Simulation summary

Crystal & Space group & System & Theory & Remark & Result \\
\hline
AlN & - & interstitial vanadium diffusion, path: the lowest for long-range travel within one plane, charge +2 & PBEsol & depends on the cell's size; a rival form or path lies close; the supercell may bias an open shell's anisotropy; not checked against measurements & ∂Em/∂ε_biax in the (001) plane, tensile strain positive 85 meV/%; (∂Em/∂ε)_min over orientations, uniaxial stress along [100], tension positive 22 meV/%; upper limit over orientations of the slope of hopping barrier versus tensile strain, uniaxial loading along [100] 34 meV/% \\
HfZrO4 & Pc & Fe migration by the interstitial mechanism, an ordered alloy, path: the lowest for long-range travel along one line, charge 0 & PBEsol & a rival form or path lies close; the supercell may bias an open shell's anisotropy; not checked against measurements & ∂Em/∂ε_biax in the (001) plane, tensile strain positive -99 meV/%; strain sensitivity of the diffusion (migration) barrier, ∂Em/∂ε, uniaxial stress along [100], tension positive -57 meV/% \\
sinoite (Si2N2O) & - & Mn_i diffusion, path: the lowest for long-range travel along one line, charge +2 & r²SCAN & the supercell may bias an open shell's anisotropy; not checked against measurements & ∂Em/∂ε_biax in the (001) plane, tensile strain positive -115 meV/%; strain sensitivity of the diffusion (migration) barrier, ∂Em/∂ε, uniaxial stress along [100], tension positive 21 meV/% \\